Computed values

1. As3In5S3 (Pm, monoclinic), Sb_S (2-fold site), 1 in every 9 substituted: hybrid DFT (HSE06) calculated maximum gap around the Fermi energy 0.681 eV, calculated energy of the lowest unoccupied state relative to the highest occupied state 0.000 eV
2. In5P3As2 (R-3m), (11-20) surface, 3.9 Å film: DFT (LDA) vacuum work function 4.88 eV
3. HfN5Ti3Zr (R3m, rhombohedral), C_N (site 3 of 5), dopant: C, 20%: DFT (r2SCAN) DOS within ~0.4 eV of EF 0.347 states/eV per atom
4. CNTaW (P-6m2, hexagonal): PET-OMAD-S (machine-learned potential) volume 10.6 Å³/atom
5. orthorhombic BaSi2 (Pnma), Cl substituting for Si (site 1 of 3), 3.12% Cl: hybrid DFT (HSE06) calculated maximum gap around the Fermi energy 0.740 eV, calculated energy of the lowest unoccupied state relative to the highest occupied state 0.740 eV, total spin moment ms of the cell 1 Bohr magnetons, maximum site-projected spin moment 0.118 Bohr magnetons [expt.: undoped BaSi2 (Pnma): band gap 1.3 eV]
6. AsBrClPSr4 (P2/m, monoclinic): v2-sregTM (remark: doubtful) direction-averaged hole mass mh (harmonic mean) 0.811 m0
7. Ag8Cu (P-1), (010) surface, 9.7 Å film: optB88-vdW vacuum work function 4.33 eV
8. CeHg (Pm-3m, cubic): hybrid DFT (HSE06) magnetic moment 0.87 μB per atom
9. AsIn, neutral Vac_As, supercell size: 32 atoms: DFT (r2SCAN) calculated energy of the lowest unoccupied state relative to the highest occupied state 0.000 eV
10. Bi2MgTe4 (R-3m, rhombohedral), 2D form, 1 layer thick: HISS conduction band minimum below the vacuum level 3.86 eV
11. B20 AlPt (P213, cubic), Ir_Al, 1 in every 32 substituted: DFT (PBEsol) ΔE_sub 3.32 eV
12. AsAuC2Ti4 (P-6m2, hexagonal), Cu_Au, 1 in every 4 substituted: hybrid DFT (HSE06) (remark: doubtful: it includes the strain energy of another functional's geometry) ΔE_sub 0.90 eV
13. Sb10Se3 (R-3m, rhombohedral), P_Se (6-fold site), 1 in every 12 substituted: DFT (LDA) (remark: doubtful: it includes the strain energy of another functional's geometry) ΔE_sub 0.85 eV
14. La2O3 (R-3c, rhombohedral), N_O, 1 in every 18 substituted: MS0 total spin moment ms of the cell 1 Bohr magnetons, maximum site-projected spin moment 0.529 Bohr magnetons
15. Al3Pt2 (P-3m1, trigonal), Hg_Al (6-fold site), 1 in every 18 substituted: DFT (r2SCAN) DOS within ~0.4 eV of EF 0.198 states/eV per atom
16. Cu10SrZr (Pmmm, orthorhombic), neutral Vac_Cu (site 2 of 5), supercell size: 24 atoms: DFT (r2SCAN) mean outward NN displacement Δr around the defect 0.039 Å, largest displacement magnitude among host-lattice atoms 0.055 Å
17. Al2NiTi(11-20) surface (P3m1, trigonal), d_slab = 8.4 Å: DFT (PBEsol) E_surf 1.54 J/m^2
18. CuMoNb2 (P4/mmm, tetragonal), neutral Nb_Cu, 32-site supercell, all Δμ = 0 relative to the elemental phases: r²SCAN+D3(BJ)-ATM formation energy E_f 0.26 eV
19. SrCaMgPSb (Cmc21): hybrid DFT (HSE06) calculated maximum gap around the Fermi energy 1.466 eV, calculated energy of the lowest unoccupied state relative to the highest occupied state 1.466 eV
20. Cs2H2Pd (Pnnm, orthorhombic): DFT (PBEsol) lowest Γ-point phonon frequency excluding acoustic modes (imaginary reported as negative) 27.34 cm⁻¹
21. Mo5Sn (Cmmm): DFT (r2SCAN) DOS within ~0.4 eV of EF 0.810 states/eV per atom
22. AlRu4TaTi2 (R3m, rhombohedral), neutral Vac_Ta, supercell size: 32 atoms: DFT (PBEsol) DOS within ~0.4 eV of EF 0.506 states/eV per atom
23. Sr2AgCu3Sb4 (C222), Eu substituting for Sr, 1 in 6: PET-OMat-S (machine-learned potential) ΔE_sub -0.04 eV
24. CdHg2Mg2Te5 (C222, orthorhombic): DFT (PBEsol) energy of mixing ΔE_mix (reference states: Mg2Cd3Te5 and Mg2Hg3Te5, both in space group I-4m2) 1.682 meV per atom